Calculated properties

## Pd3CoSi8 (R-3m)
PET-OMat-S (machine-learned potential) results
remark: doubtful: it relaxed to a cell whose proportions differ from the given one's by over 8%
ΔE_f: -0.28 eV/atom

## PtFe2 (R32)
GGA-PBEsol results
ΔE_f: -0.02 eV/atom

## MoTaS3Se (P3m1)
PBE+D3(BJ) results
ΔE_f: -0.96 eV/atom

## Ti2GeSi3 (C2)
GGA-PBEsol results
ΔE_f: -0.61 eV/atom

## Ni2HfSi2 (I4/mmm)
r2SCAN meta-GGA results
remark: doubtful: it includes the strain energy of another functional's geometry
ΔE_f: -0.78 eV/atom

## SnSi4CGe4 (Imm2)
MACE-MPA-0 (machine-learned potential) results
ΔE_f: 0.20 eV/atom

## Si3C2Ge (P3m1)
DFT-LDA results
remark: doubtful: it includes the strain energy of another functional's geometry
ΔE_f: 0.14 eV/atom

## In3Sb (Pm-3m)
DFT-LDA results
ΔE_f: 0.04 eV/atom

## NbMgO3 (Pm-3m)
GGA-PBEsol results
ΔE_f: -2.26 eV/atom

## PtOS (P3m1)
DFT-LDA results
ΔE_f: -0.63 eV/atom

## PdPtNa4F12 (R-3m)
GGA-PBEsol results
remark: doubtful: it includes the strain energy of another functional's geometry
ΔE_f: -1.97 eV/atom

## NbHfN2 (Ama2)
PW91 results
remark: doubtful: it includes the strain energy of another functional's geometry
ΔE_f: -1.41 eV/atom

## Cu3AgAs4S4 (Pm)
PW91 results
remark: doubtful: it includes the strain energy of another functional's geometry
ΔE_f: -0.15 eV/atom

## AlPAs2 (P-3m1)
rVV10 results
ΔE_f: -0.04 eV/atom

## Au8S (F-43m)
r²SCAN+D3(BJ) results
remark: doubtful: it includes the strain energy of another functional's geometry
ΔE_f: 0.29 eV/atom

## Rb3CsI2Br2 (I4/mmm)
GGA-PBE results
ΔE_f: -1.71 eV/atom